{"formula": "surface step NH2* + O* ⟶ NH* + OH* on Mo3Si(110) terminated by Si", "xc": "harmonic transition-state theory on RPBE//rev-vdW-DF2", "remark": "a lower minimum lies just before the saddle", "log₁₀(k1/s⁻¹), forward step, per site with θ = 1 for each adsorbed reactant, T = 200 °C": 6.6, "log₁₀(k1/s⁻¹), forward step, per site with θ = 1 for each adsorbed reactant, T = 300 °C": 7.7, "log₁₀(k1/s⁻¹), forward step, per site with θ = 1 for each adsorbed reactant, T = 400 °C": 8.6}
{"formula": "gas-phase dissociation Ru(acac)(CO)2⁻ → Ru(CO)2 + acac⁻", "case": "acac: acetylacetonato", "xc": "ωB97M-V//ωB97X-D3(BJ)", "remark": "not checked against measurements", "dissociation energy at 0 K [eV]": 3.43}
{"formula": "the a fault with a vector of about [0.34 -0.32 0.29], which began as the antiphase boundary on (1 2 1) with displacement vector 1/2[1 -1 1] in CsCl-type IrAl", "xc": "r²SCAN + Landauer transport", "remark": "this method missed its lab check on pure metals' clean boundaries; it slid to another displacement vector as it relaxed", "area-normalized resistance [fΩ m²]": 6.03, "mean electron reflectance [%]": 65.3, "areal Landauer conductance [×10¹⁵ S/m²]": 0.1082}
{"formula": "reaction Ni(Me-amd)* + O* → Ni(CH3NC(CH3)NCH2)* + OH* on Ni(111)", "case": "Me-amd: N,N'-dimethylacetamidinate", "xc": "harmonic transition-state theory on rev-vdW-DF2", "remark": "this method missed its lab check on barriers", "log₁₀(k1/s⁻¹), forward step, per site with θ = 1 for each adsorbed reactant, T = 200 °C": 1.6, "log₁₀(k1/s⁻¹), forward step, per site with θ = 1 for each adsorbed reactant, T = 300 °C": 3.6, "log₁₀(k1/s⁻¹), forward step, per site with θ = 1 for each adsorbed reactant, T = 400 °C": 4.9, "log10 of the reverse reaction rate per site in s⁻¹ at unit coverages and 300 °C": 2.6}
{"formula": "aluminum nitride", "sg": "P6_3mc", "case": "ordered alloy with cadmium at a site fraction x = 1/8 on the aluminum sublattice, wurtzite phase, neutral Al7CdN8 cell with P3m1 symmetry, under uniaxial tensile stress in the [0001] direction", "xc": "RPBE", "true stress at 1% elongation [GPa]": 2.43, "true stress at 2.5% elongation [GPa]": 6.12, "true stress at 5% elongation [GPa]": 12.7, "true stress at 7.5% elongation [GPa]": 19.3, "true stress at 10% elongation [GPa]": 24.9, "true stress at 11.8% elongation [GPa]": 27.6}
{"formula": "hydroxylated wurtzite ZnO(0001), with 5.6 bridging OH per nm²", "case": "surface O atom (bonded to H and 2 Zn; 0.2 Å above the adsorbate-free surface's top heavy atom) beside the adsorbed product of the step O-GaEt2* + H2O → O-GaEt(OH)* + C2H6 (earlier: GaEt3 binds at O-H and loses Et as C2H6), coverage 0.92 per nm²", "xc": "r²SCAN on r²SCAN+rVV10 geometries", "remark": "the slab has an unscreened polarization field; the product may have lower forms", "ground-state Bader charge of O [e]": -1.27, "Bader charge on core-ionised O, counting the hole's positive charge [e]": -0.81}
{"formula": "amorphous ternary oxide containing indium and zinc in a mole ratio of 1 to 1", "case": "In atom (bonded to 6 O; 3.35 Å from the defect) at an O vacancy holding two H (charge 0; as two H on metals; the missing O was bonded to 2 In and 1 Zn; nearest metals Zn at 1.9 Å, In at 2.0 Å, In at 2.1 Å, In at 3.1 Å and In at 3.4 Å)", "xc": "r2SCAN", "remark": "not checked against measurements; a learned potential made the glass; includes a lasting rearrangement of the glass; with the core hole its sign may differ", "initial-state ΔBE(In 1s) vs. the In mean in the defect-free film [eV]": 0.02, "In 1s binding energy shift in the initial-state approximation, relative to the same atom without the defect [eV]": -0.12}
{"formula": "periodic bulk crystal of ZnF2", "sg": "P42/mnm", "case": "etch reaction ZnF2(s) + HCl(g) → ZnFCl(g) + HF(g)", "xc": "r²SCAN+rVV10", "overall reaction energy per atom removed [eV]": 2.18}
{"formula": "lanthanum interstitial in methylated silica glass (SiCOH) with two methyls per three silicon atoms", "case": "charge state +1, averaged over the lowest-energy site in each cell", "xc": "r2SCAN", "remark": "the glass is a bond-switching model", "q_Bader(La) [e]": 2.21, "total spin magnetic moment [μB]": 0}
{"formula": "a-SiO2 (4.1 OH/nm²)", "case": "etch step (*O)Si(OH)3 + H2O(g) + H2O(g) → *OH + H2O(g) + Si(OH)4(g) (H2O breaking the last Si-O back bond, with a second H2O as the proton's relay; once the site has reacted with 2 H2O), reacting Si initially has O nearest neighbors at 1.61, 1.61, 1.63 and 1.65 Å and loses its bond to the one at 1.63 Å, 1.45 nm² cell", "xc": "r²SCAN+rVV10", "remark": "one patch of a glass that a learned potential made; one site of one small amorphous model; the surface is metastable, as it has a lower form", "Si-O distance at the transition state (a bond that the reaction forms) [Å]": 1.73, "O-H distance at the transition state (a bond that the reaction forms, shorter of two) [Å]": 1.10, "O-H distance at the transition state (a bond that the reaction forms, longer of two) [Å]": 1.59, "O-H distance at the transition state (a bond that the reaction breaks, shorter of two) [Å]": 1.02, "O-H distance at the transition state (a bond that the reaction breaks, longer of two) [Å]": 1.34, "silicon–oxygen separation in the transition state for the bond that breaks [Å]": 1.92}
{"formula": "amorphous ternary oxide containing indium and zinc in a mole ratio of 2 to 1", "case": "O atom (bonded to 3 In and 1 Zn; 2.67 Å from the defect) at an O vacancy (charge +2; the missing O was bonded to 3 In and 1 Zn; nearest metals Zn at 1.9 Å, In at 2.1 Å, In at 2.4 Å, In at 2.9 Å and In at 3.3 Å)", "xc": "LAK on r²SCAN geometries", "remark": "such values missed their lab check; a learned potential made the glass; includes a lasting rearrangement of the glass", "¹⁷O quadrupolar coupling constant C_Q [MHz]": -1.85}
{"formula": "Cu", "sg": "Fm-3m", "case": "free-standing 0.72 nm thick (100) film, 4 atomic layers, with 7.8 F atoms/nm² adsorbed in an ordered layer on the top face", "xc": "PBEsol on rescaled r²SCAN geometries", "remark": "this method missed its lab check on elements' work functions", "work function Φ averaged over both faces [eV]": 5.62}
{"formula": "orthorhombic Lu7Te", "sg": "Cmcm", "case": "structure optimized with r2SCAN, axes chosen so that c > b > a", "xc": "HSE06 + Boltzmann transport with a constant mean free path", "remark": "the same calculation in r2SCAN missed its lab check; a lower, magnetic state may exist; so anisotropic that a polycrystal's value can lie far from the mean", "Hall carrier concentration nH at 295 K (from the magnitude of the mean RH) [×10²² cm⁻³]": 2.10, "ratio of Hall mobility to mean free path (in nm) at 295 K [cm²/(V s)]": 1.10}
{"formula": "borophosphosilicate glass (Si28B6P4O75, B:P:Si = 3:2:14)", "case": "reaction P=O + H2O → P(OH)-OH of one molecule with one P=O bond, mean of representative bonds, n = 3", "xc": "r²SCAN+rVV10", "remark": "this method missed its lab check on reaction energies; the glass is a bond-switching model", "reaction energy ΔE referenced to the isolated molecule and the bare glass, negative if favorable [eV]": -0.08}
{"formula": "clean Ru(0001) surface", "case": "reaction PhSH → SPh* + H* (by S-H scission; PhSH = benzenethiol), simulation cell cross-section 1.01 nm²", "xc": "r²SCAN+rVV10", "remark": "the saddle may be that of another motion", "Bader net atomic charge of the reacting S at the saddle point [e]": 0.04, "Bader net atomic charge of the reacting H at the saddle point [e]": 0.01}
{"formula": "wurtzite gallium(III) nitride", "sg": "P6_3mc", "case": "Ga-site Nb, [defect] = 1×10²⁰ cm⁻³, q = +2, ignoring scattering from mobile carriers", "xc": "HSE06 (partly with r²SCAN force constants) + T-matrix and Boltzmann transport", "remark": "the same calculation in r2SCAN missed its lab check on dopants that give free carriers; the defect's scattering is probably a little low; from a small supercell, whose images affect the defect strongly", "average rate of phonon scattering by defects at 1 THz [ns⁻¹]": 0.055, "average rate of phonon scattering by defects at 1.5 THz [ns⁻¹]": 0.28, "average rate of phonon scattering by defects at 2 THz [ns⁻¹]": 0.88, "average rate of phonon scattering by defects at 3 THz [ns⁻¹]": 4.6, "average rate of phonon scattering by defects at 4 THz [ns⁻¹]": 24, "average rate of phonon scattering by defects at 6 THz [ns⁻¹]": 34}
{"formula": "β-Si3N4(0001) with mixed OH/NH termination (6.0 and 6.0 groups per nm², respectively)", "case": "inhibitor layer of (dimethylamino)trimethylsilane (bound by SiMe3(NMe2) + H* → SiC3H9* + C2H7N), simulation cell cross-section 1.50 nm²", "xc": "optB88-vdW//r²SCAN+rVV10", "remark": "r2SCAN+rVV10 missed its lab check on layers' densities and losses; the slab has a lower form", "maximum coverage before sites run out or added molecules gain over 0.5 eV less than the first [molecules per nm²]": 2.0}
{"formula": "SiH(CH3)3 adsorbed on Co(0001)", "xc": "optB88-vdW//rev-vdW-DF2", "remark": "the same calculation in rev-vdW-DF2 missed its lab check; some starts fell apart, so it may be short-lived", "ΔE_ads (negative for stable adsorption) [eV]": -0.50, "formation energy E_f with respect to gaseous CH4, SiH4 and H2 [eV]": 0.17}
{"formula": "two-atom system of uncharged Li and Sc in free space", "case": "lowest-energy electronic solution found, vs. two non-interacting atoms", "xc": "scalar-relativistic LDA", "remark": "not checked against measurements", "interaction energy at a separation of 2.2 Å [eV]": -0.633, "interaction energy at a separation of 2.4 Å [eV]": -0.827}
{"formula": "a-Ta2O5 (4.7 OH/nm²)", "case": "reaction MoCl5 → MoCl4* + Cl* at a full inhibitor layer of butanethiol (bound by BuSH + OH* → C4H9S* + H2O; 3.1 per nm²), 10 Pa gas pressure, 1.27 nm² cell", "xc": "transition-state theory on rev-vdW-DF2//r²SCAN+rVV10", "remark": "not checked against measurements; an unconfirmed saddle; one patch of a glass that a learned potential made; other bonds change too; the product can fall back, so it assumes a further step that takes 1 s; the slab has a lower form; with estimated vibrations", "common logarithm of the net per-site reaction rate in s⁻¹ at 250 °C, competition from other reactions ignored": -11.0, "common logarithm of the net per-site reaction rate in s⁻¹ at 400 °C, competition from other reactions ignored": -11.5, "common logarithm of the net per-site reaction rate in s⁻¹ at 550 °C, competition from other reactions ignored": -11.8}
{"formula": "unsupported (100) nanosheet comprising 6 cationic layers of orthorhombic Pca21-Hf0.5Zr0.5O2", "case": "alternating hafnium and zirconium planes, polar along c, strained +3% in both in-plane directions, both faces bare", "xc": "PBEsol on r²SCAN+rVV10 geometries", "remark": "not checked against measurements; it may have no barrier to the lower form; only metastable", "surface energy (mean of both faces, relative to the equally strained crystal) [J/m2]": 1.68, "total energy minus that of the strain-free bulk P21/c structure [meV per cation]": 613.6, "vacuum level (VL) offset of the +P face with respect to the −P face [eV]": 0.43}
{"formula": "amorphous In-Ga-Zn oxide (In:Ga:Zn = 2:1:3)", "case": "O atom (bonded to 3 In and 1 Zn; 3.64 Å from the defect) at an O vacancy (charge 0; the missing O was bonded to 1 In, 2 Ga and 1 Zn; nearest metals Ga at 1.5 Å, In at 1.9 Å, Zn at 2.0 Å, Ga at 2.4 Å and In at 3.2 Å)", "xc": "r2SCAN", "remark": "not checked against measurements; a learned potential made the glass; with the core hole its sign may differ", "initial-state ΔBE(O 1s) vs. the O mean in the defect-free film [eV]": -0.15, "O 1s binding energy shift in the initial-state approximation, relative to the same atom without the defect [eV]": -0.02}
{"formula": "vacancy-compensated Al-doped Pca2₁ HfO2, Al on 6.25% of cation sites and vacancies on 1.56% of O sites", "case": "(111) film, 0% biaxial strain, Hf30Al2O63 SQS cell, single domain, axis 1 = long axis, axis 3 ∥ P (fluorite reference)", "xc": "r²SCAN+rVV10", "remark": "not checked against measurements", "effective piezoelectric coefficient d33,f of a clamped film along the film normal [pm/V]": -3.75}
{"formula": "SiH2I2 adsorbed on a freestanding MoS2 monolayer with one S vacancy per 16 top-layer S sites", "case": "molecularly adsorbed at 0.72 per nm²", "xc": "r²SCAN+rVV10", "minimum non-bonding separation of adsorbate I from surface S [Å]": 3.90, "largest Δd(I-Si) on adsorption [Å]": 0.006, "largest Δd(Si-H) on adsorption [Å]": 0.002}
{"formula": "N on O's site in amorphous In-Ga-Zn oxide (In:Ga:Zn = 1:1:4)", "case": "at an O site originally bonded to Zn at 1.97 Å, Zn at 1.97 Å, In at 2.08 Å, In at 2.48 Å", "xc": "r2SCAN", "remark": "a learned potential made the glass; not checked against measurements, and a related check on crystals missed; one site in one model", "(+1/−1) defect level above the top of the valence band [eV]": 0.68}
{"formula": "two-atom system of uncharged Na and Sr in free space", "case": "lowest-energy state found, separate α and β spatial orbitals", "xc": "scalar-relativistic r²SCAN", "difference between the numbers of majority- and minority-spin electrons at 3 Å": 1, "difference between the numbers of majority- and minority-spin electrons at 3.25 Å": 1, "difference between the numbers of majority- and minority-spin electrons at 3.5 Å": 1}
{"formula": "an isolated pair of neutral P and Cr atoms", "case": "lowest electronic state found, relative to the separate atoms", "xc": "scalar-relativistic ωB97M-V", "remark": "not checked against measurements", "interaction energy at a separation of 1.8 Å [eV]": -0.766, "interaction energy at a separation of 2 Å [eV]": -1.846}
{"formula": "amorphous oxide with a metal composition of In:Ga:Zn = 1:3:2", "case": "In atom (neighbours O at 2.06, 2.14, 2.24, 2.27, 2.34 and 2.46 Å; nearest metal Ga at 2.97 Å; 6.35 Å from the defect) at an O vacancy holding one H (charge 0; as H on metal; the missing O was bonded to 2 Ga and 1 Zn; nearest metals Ga at 1.7 Å, Zn at 2.0 Å, Ga at 2.8 Å, Ga at 3.3 Å and Ga at 3.3 Å)", "xc": "r2SCAN", "remark": "a learned potential made the glass; it may ionize in a larger cell; this form is never the stable one in HSE06", "Ns↑ − Ns↓ in the atom's PAW sphere [electrons]": 0.002, "p-electron spin moment of the atom within its PAW sphere [electrons]": 0.001, "d-orbital spin population in the atom's PAW sphere [electrons]": 0.000}
{"formula": "zinc-blende indium(III) phosphide", "case": "P vacancy, net magnetization 0 μB (q = +3), 1 μB (q = +2)", "xc": "r2SCAN", "remark": "one charge is never the lowest (negative U); such barriers missed their lab check, and real ones can be far lower", "Marcus-theory energy barrier to electron capture, initial charge +3 [eV]": 0.10, "classical barrier to hole trapping by the defect in charge state +2, from configuration-coordinate curves [eV]": 0.07, "activation barrier for capture of a hole at charge +2, Marcus model [eV]": 0.07}
{"formula": "amorphous oxide with a metal composition of In:Ga:Zn = 3:1:2", "case": "O atom (bonded to 1 In, 1 Ga and 2 Zn; 3.08 Å from the defect) at interstitial H (charge -1; as H on metal; nearest metals In at 1.7 Å, In at 3.1 Å, In at 3.3 Å, Ga at 3.6 Å and Zn at 3.7 Å)", "xc": "r2SCAN", "remark": "not checked against measurements; a learned potential made the glass; usually not the lowest form at this charge; without the cell's charged background, about 0.2 eV higher per unit of positive charge; with the core hole its sign may differ", "initial-state ΔBE(O 1s) vs. the O mean in the defect-free film [eV]": -0.01, "O 1s binding energy shift in the initial-state approximation, relative to the same atom without the defect [eV]": -0.28}
{"formula": "zinc-blende GeSi", "sg": "F-43m", "case": "Ni on Si's site, ordered model, neutral, 1e20 defects/cm³", "xc": "PBEsol (partly with r²SCAN force constants) + T-matrix and Boltzmann transport", "remark": "the same calculation in r2SCAN missed its lab check; rough, as its electronic state depends on the k-points; the real, disordered material conducts heat much less well; the force constants are rough; sensitive to a small gap between the defect's levels", "average rate of phonon scattering by defects at 0.5 THz [ns⁻¹]": 1.5, "average rate of phonon scattering by defects at 1 THz [ns⁻¹]": 400, "average rate of phonon scattering by defects at 1.5 THz [ns⁻¹]": 210, "average rate of phonon scattering by defects at 2 THz [ns⁻¹]": 55, "average rate of phonon scattering by defects at 3 THz [ns⁻¹]": 96, "average rate of phonon scattering by defects at 4 THz [ns⁻¹]": 89}
{"formula": "anatase TiO2", "sg": "I41/amd", "case": "interstitial Co, in the growth that favours it most, with chemical potentials relative to the elements of 0 eV for Co", "xc": "r²SCAN with HSE06 band edges", "remark": "a lower state may be missing; an unsure finite-size correction; not checked against measurements", "ΔEf(q = +5) with the Fermi energy at the VBM [eV]": -8.84}